Calculated properties

We ran LDA on r²SCAN+rVV10 geometries on a slab model of the monoclinic HfO2 (-111) surface (P21/c, free-standing, 6 cation layers) (bare, doped with 1 Nb for Hf and 1 N for O per 44 Å² cell, dopants in the outermost cation layer) (remark: the same calculation in r2SCAN+rVV10 missed its lab check) and found that its segregation energy from the film's middle (negative if favorable) is -0.491 eV per Nb.